Te at an interstitial site in monoclinic Dy2O3 (space group No. 12) was studied in r2SCAN meta-GGA (remark: with the framework broken), where its binding energy of an extra tellurium atom to the host lattice equals -4.58 eV.